crystal	system	method	remark	result
bare molybdenum(110)	reaction Hf(NMe2)4 → C8H23HfN4* + H* (by C-H scission; Hf(NMe2)4 = tetrakis(dimethylamido)hafnium) at a full inhibitor layer of butylphosphonic acid (bound by BuPO3H2 → PC4H10O3* + ½ H2; 5.9 per nm²), 1.54 nm² supercell, gas pressure 10 Pa	transition-state theory on r²SCAN+rVV10	not checked against measurements; a surface atom is drawn up, over an unknown barrier; from a constrained structure, not a true saddle; its electronic state is in doubt; the inhibitors move aside, over an unknown barrier; with estimated vibrations	log10 of the prefactor of the reaction from the adsorbed state in s⁻¹ at 250 °C 9.1; log10[k(250 °C)/s⁻¹] for the adsorbed precursor state reacting -82.6
amorphous HfO2 with 6.7 OH per nm²	reaction O-[C4H12NSi]* + HfCp2Cl2 → O-Hf(C5H5)2Cl* + [C4H12NSi]Cl (HfCp2Cl2 = dichlorobis(cyclopentadienyl)hafnium) at a full inhibitor layer of bis(dimethylamino)dimethylsilane (bound by SiMe2(NMe2)2 + H* → SiC4H12N* + C2H7N; 1.7 per nm²), less one molecule per cell,, 1.19 nm² cell, gas at 10 Pa	transition-state theory on r²SCAN+rVV10	not checked against measurements; an unconfirmed saddle; one patch of a glass that a learned potential made; with estimated vibrations	log10 of the prefactor of the reaction from the adsorbed state in s⁻¹ at 250 °C 13.4; log10[k(250 °C)/s⁻¹] for the adsorbed precursor state reacting -10.8
amorphous SiO2 with 4.1 OH per nm²	reaction O-[C8H11O2Si]* + HfCl4 → O-HfCl3* + [C8H11O2Si]Cl at a full inhibitor layer of trimethoxy(phenyl)silane (bound by SiPh(OMe)3 + H* → SiC8H11O2* + CH4O; 2.1 per nm²), less one molecule per cell,, 1.45 nm² cell, gas at 10 Pa	transition-state theory on r²SCAN+rVV10	not checked against measurements; one patch of a glass that a learned potential made; the reference layer relaxed to a lower form; the slab has a lower form; with estimated vibrations	log10 of the prefactor of the reaction from the adsorbed state in s⁻¹ at 250 °C 13.1; log10[k(250 °C)/s⁻¹] for the adsorbed precursor state reacting -9.8
bare Ru(0001)	reaction Hf(NEtMe)4 → Hf(NEtMe)3* + NEtMe* (Hf(NEtMe)4 = tetrakis(ethylmethylamido)hafnium) at a full inhibitor layer of ethanol (bound by EtOH → C2H5O* + ½ H2; 5.7 per nm²), less one molecule per cell,, 1.57 nm² cell, gas at 10 Pa	transition-state theory on r²SCAN+rVV10	not checked against measurements; from a constrained structure, not a true saddle; the inhibitors move aside, over an unknown barrier; with estimated vibrations	log10 of the prefactor of the reaction from the adsorbed state in s⁻¹ at 250 °C 9.7; log10[k(250 °C)/s⁻¹] for the adsorbed precursor state reacting 2.1
bare tungsten(110)	reaction [C2H3O2]* + MoCp2H2 → H* + [C2H3O2]MoH(C5H5)2* (MoCp2H2 = bis(cyclopentadienyl)dihydridomolybdenum) at a full inhibitor layer of acetic acid (bound by AcOH → C2H3O2* + ½ H2; 7.4 per nm²), 1.48 nm² supercell, gas pressure 10 Pa	transition-state theory on r²SCAN+rVV10	not checked against measurements; from a constrained structure, not a true saddle; with estimated vibrations	log10 of the prefactor of the reaction from the adsorbed state in s⁻¹ at 250 °C 12.2; log10[k(250 °C)/s⁻¹] for the adsorbed precursor state reacting -75.6
amorphous Al2O3 with 7.2×10¹⁴ OH/cm²	reaction O-H* + Mo(NtBu)2(NMe2)2 → O-Mo(NtBu)2(NMe2)* + HNMe2 (Mo(NtBu)2(NMe2)2 = bis(tert-butylimido)bis(dimethylamido)molybdenum) at a full inhibitor layer of butylphosphonic acid (bound by BuPO3H2 + OH* → PC4H10O3* + H2O; 5.4 per nm²), 1.11 nm² supercell, gas pressure 10 Pa	transition-state theory on r²SCAN+rVV10	not checked against measurements; crowded by its periodic images; from a constrained structure, not a true saddle; one patch of a glass that a learned potential made; the reference layer relaxed to a lower form; the slab has a lower form; with estimated vibrations	log10 of the prefactor of the reaction from the adsorbed state in s⁻¹ at 250 °C 10.2; log10[k(250 °C)/s⁻¹] for the adsorbed precursor state reacting -161.8
amorphous TiO2 with 4.1×10¹⁴ OH/cm²	reaction Ru(tmm)(CO)3 → Ru(tmm)(CO)2* + CO (Ru(tmm)(CO)3 = tricarbonyl(trimethylenemethane)ruthenium) at a full inhibitor layer of (dimethylamino)trimethylsilane (bound by SiMe3(NMe2) + H* → SiC3H9* + C2H7N; 3.4 per nm²), 1.46 nm² supercell, gas pressure 10 Pa	transition-state theory on r²SCAN+rVV10	not checked against measurements; a higher saddle may lie on the way; an unconfirmed saddle; one patch of a glass that a learned potential made; with estimated vibrations	log10 of the prefactor of the reaction from the adsorbed state in s⁻¹ at 250 °C 12.7
a-Si3N4 surface bearing 4.3 NH2 groups and 4.3 NH groups per nm²	reaction N-H* + MoCp2H2 → N-MoH2(C5H5)* + CpH (MoCp2H2 = bis(cyclopentadienyl)dihydridomolybdenum) at a full inhibitor layer of acetylacetone (enol) (bound by Hacac + NH2* → C5H7O2* + NH3; 3.4 per nm²), 1.16 nm² supercell, gas pressure 10 Pa	transition-state theory on r²SCAN+rVV10	not checked against measurements; a structure isn't fully relaxed; from a constrained structure, not a true saddle; its edge-sharing tetrahedra may be unusually reactive; one patch of a glass that a learned potential made; the slab has a lower form; with estimated vibrations	log10 of the prefactor of the reaction from the adsorbed state in s⁻¹ at 250 °C 11.5; log10[k(250 °C)/s⁻¹] for the adsorbed precursor state reacting -62.9
amorphous Ta2O5 with 4.7×10¹⁴ OH/cm²	reaction O-[C5H13O2Si]* + Ru(EtCp)2 → O-Ru(EtCp)* + [C5H13O2Si]EtCp (Ru(EtCp)2 = bis(ethylcyclopentadienyl)ruthenium) at a full inhibitor layer of trimethoxy(propyl)silane (bound by Si(nPr)(OMe)3 + H* → SiC5H13O2* + CH4O; 1.6 per nm²), less one molecule per cell,, 1.27 nm² supercell, gas pressure 10 Pa	transition-state theory on r²SCAN+rVV10	not checked against measurements; from a constrained structure, not a true saddle; one patch of a glass that a learned potential made; the slab has a lower form; with estimated vibrations	log10 of the prefactor of the reaction from the adsorbed state in s⁻¹ at 250 °C 12.0; log10[k(250 °C)/s⁻¹] for the adsorbed precursor state reacting -40.2
hydroxylated monoclinic ZrO2(-111), with 4.5 bridging OH per nm²	reaction O-[C3H9Si]* + Hf(NMe2)4 → O-Hf(NMe2)3* + [C3H9Si]NMe2 (Hf(NMe2)4 = tetrakis(dimethylamido)hafnium) at a full inhibitor layer of (dimethylamino)trimethylsilane (bound by SiMe3(NMe2) + H* → SiC3H9* + C2H7N; 3.0 per nm²), less one molecule per cell,, 1.33 nm² cell, gas at 10 Pa	transition-state theory on r²SCAN+rVV10	not checked against measurements; from a constrained structure, not a true saddle; with estimated vibrations	log10 of the prefactor of the reaction from the adsorbed state in s⁻¹ at 250 °C 13.1; log10[k(250 °C)/s⁻¹] for the adsorbed precursor state reacting -4.1
clean TiN(100)	reaction MoO2Cl2 → MoO2Cl* + Cl* at a full inhibitor layer of butylphosphonic acid (bound by BuPO3H2 → PC4H10O3* + ½ H2; 5.6 per nm²), 1.78 nm² supercell, gas pressure 10 Pa	transition-state theory on r²SCAN+rVV10	not checked against measurements; from a constrained structure, not a true saddle; its electronic state is in doubt; with estimated vibrations	log10 of the prefactor of the reaction from the adsorbed state in s⁻¹ at 400 °C 10.5; log10[k(400 °C)/s⁻¹] for the adsorbed precursor state reacting -35.6
amorphous InGaZnO4 with 6.9×10¹⁴ OH/cm²	reaction [C4H9S]* + Ru(EtCp)2 → EtCp* + [C4H9S]Ru(EtCp) (Ru(EtCp)2 = bis(ethylcyclopentadienyl)ruthenium) at a full inhibitor layer of butanethiol (bound by BuSH + OH* → C4H9S* + H2O; 5.2 per nm²), less one molecule per cell,, 1.16 nm² supercell, gas pressure 10 Pa	transition-state theory on r²SCAN+rVV10	not checked against measurements; a lower path may exist; from a constrained structure, not a true saddle; one patch of a glass that a learned potential made; the slab has a lower form; with estimated vibrations	log10 of the prefactor of the reaction from the adsorbed state in s⁻¹ at 250 °C 12.7; log10[k(250 °C)/s⁻¹] for the adsorbed precursor state reacting -30.6
bare copper(111)	reaction [C4H4N]* + HfCp(NMe2)3 → NMe2* + [C4H4N]Hf(C5H5)(NMe2)2* (HfCp(NMe2)3 = (cyclopentadienyl)tris(dimethylamido)hafnium) at a full inhibitor layer of pyrrole (bound by pyrrole → C4H4N* + ½ H2; 4.0 per nm²), 1.48 nm² supercell, gas pressure 10 Pa	transition-state theory on r²SCAN+rVV10	not checked against measurements; from a constrained structure, not a true saddle; with estimated vibrations	log10 of the prefactor of the reaction from the adsorbed state in s⁻¹ at 250 °C 12.7; log10[k(250 °C)/s⁻¹] for the adsorbed precursor state reacting -4.4
OH-covered Cu2O(100) (5.6 bridging OH per nm²), a model for native Cu oxide	reaction Hf(NMe2)4 → Hf(NMe2)3* + NMe2* (Hf(NMe2)4 = tetrakis(dimethylamido)hafnium) at a full inhibitor layer of bis(dimethylamino)dimethylsilane (bound by SiMe2(NMe2)2 + H* → SiC4H12N* + C2H7N; 1.4 per nm²), less one molecule per cell,, 1.43 nm² supercell, gas pressure 10 Pa	transition-state theory on r²SCAN+rVV10	not checked against measurements; from a constrained structure, not a true saddle; with estimated vibrations	log10 of the prefactor of the reaction from the adsorbed state in s⁻¹ at 250 °C 13.1; log10[k(250 °C)/s⁻¹] for the adsorbed precursor state reacting 6.2
Si(100)-(2×1):H with one H per dimer atom	reaction Si-H* + SiH4 → Si-SiH3* + H2, 1.18 nm² supercell, gas pressure 10 Pa	transition-state theory on r²SCAN+rVV10	this method missed its lab check on sticking probabilities; with estimated vibrations	log10 of the prefactor of the reaction from the adsorbed state in s⁻¹ at 250 °C 11.7; log10[k(250 °C)/s⁻¹] for the adsorbed precursor state reacting -11.4